Formula; Case; Functional; Remark; ¹⁷O isotropic hyperfine coupling constant [MHz]; Principal ¹⁷O HFCC (smallest in magnitude) [MHz]; Intermediate-magnitude principal value of the ¹⁷O hyperfine tensor [MHz]; Oxygen-17 principal hyperfine parameter A of largest magnitude [MHz]
amorphous InGaZnO_x (In/Ga/Zn molar ratio 1/4/1); "O atom (neighbours Ga at 1.84 Å (which has 4 O), Ga at 1.88 Å (3 O), Ga at 2.12 Å (5 O); 2.75 Å from the defect) at an O vacancy with one H 2.2 Å away (charge 0; as H on metal; the missing O was bonded to 3 Ga; the metals nearest to the vacant site are Ga at 1.6 Å, Ga at 1.7 Å, Ga at 2.4 Å, Ga at 3.7 Å and Ga at 3.7 Å)"; r²SCAN; "not checked against measurements; a learned potential made the glass; this form is never the stable one in HSE06"; -32.9; -22.9; -23.1; -52.6